DFT results

Within rev-vdW-DF2, PH3 adsorbed on bare Mo(110) (coverage 0.89 per nm², intact) (remark: at best metastable, as a reacted form is lower in r2SCAN+rVV10) is found to have a shortest interfacial P-Mo bond, adsorbate P to substrate Mo of 2.88 Å.
Within rev-vdW-DF2, PH3 bound to the (001) face of β-Mo2N terminated by both molybdenum and nitrogen is found to have a nearest-neighbour P_ads–Mo_surf distance of 2.48 Å and a P–H bond length in the adsorbate of 1.43 Å.